Q: What does PBEsol give for oxygen substituting for nitrogen (site 1 of 3) in Al₅BN₃As₃ (space group P3m1) (substitution level 1/12)?
A: The substitution energy E_sub is -1.03 eV.

Q: What does WC give for Pt substituting for Pd in SrPdBi2O6 (space group R3) (1 in 4) (remark: doubtful: it includes the strain energy of another functional's geometry)?
A: The substitution energy E_sub is -0.39 eV.

Q: What does PET-OMAD-S (machine-learned potential) give for Bi substituting for Te (site 1 of 3) in a sheet of WMoSeTe3 (1 in 18)?
A: The substitution energy E_sub is 0.85 eV.

Task: estimate the PET-OMAD-S (machine-learned potential) result for Na substituting for Ca in Ca4AlSn3 (space group C2/c) (1 in 16).
Answer: substitution energy E_sub 0.94 eV

Q: What does rev-vdW-DF2 give for Sb substituting for Bi in CaCuBi (space group P4/nmm) (1 in 8) (remark: doubtful: it includes the strain energy of another functional's geometry)?
A: The substitution energy E_sub is -0.49 eV.

Task: estimate the r²SCAN result for N substituting for C in TiTa2C2 (space group C2/c) (1 in 12).
Answer: substitution energy E_sub -1.29 eV

Task: estimate the r²SCAN result for hafnium substituting for zirconium (site 1 of 3) in NbZr₅C₅ (space group C2/m) (substitution level 1/15).
Answer: substitution energy E_sub -0.04 eV

Q: What does r²SCAN give for I substituting for Te (site 2 of 3) in Cd2ZnTe3 (space group Cc) (1 in 18) (remark: doubtful)?
A: The substitution energy E_sub is 0.99 eV.

Q: What does optPBE-vdW give for phosphorus substituting for nitrogen (next to 6 Ti) in TiVCN (space group R3m) (substitution level 1/8) (remark: doubtful: it includes the strain energy of another functional's geometry)?
A: The substitution energy E_sub is 4.07 eV.

Q: What does rev-vdW-DF2 give for tungsten substituting for vanadium (next to 3 Ge and 7 Si) in Mo₂V₂Ge₃Si₅ (space group Amm2) (substitution level 1/6) (remark: doubtful: it includes the strain energy of another functional's geometry)?
A: The substitution energy E_sub is 0.28 eV.

Task: estimate the r²SCAN result for arsenic substituting for phosphorus in Sr₄PSe₂ (space group Cmcm) (substitution level 1/6).
Answer: substitution energy E_sub -0.30 eV

Q: What does r²SCAN give for gallium substituting for aluminum (next to 2 Co, 2 Ni and 4 Pt) in Al₆Ni₂Pt₃Co (space group C2/m) (substitution level 1/12) (remark: not the ground state)?
A: The substitution energy E_sub is 0.88 eV.